Within optB88-vdW//rev-vdW-DF2, the dissociation step *Mo(PF)F2 → *MoF2 + *PF on the (110) facet of Mo (remark: the same calculation in rev-vdW-DF2 missed its lab check) is found to have an activation barrier relative to the adsorbed reactant of 0.38 eV.
Within r2SCAN+rVV10//rev-vdW-DF2, the reaction PhEt* → cyclo[C(CH2CH2)CHCHCHCHCH]* + H* on Ru(10-15) (PhEt: ethylbenzene) (remark: the same calculation in rev-vdW-DF2 missed its lab check) is found to have an activation barrier relative to the adsorbed reactant of 0.40 eV and a TS energy vs. gas-phase reactant of -2.76 eV.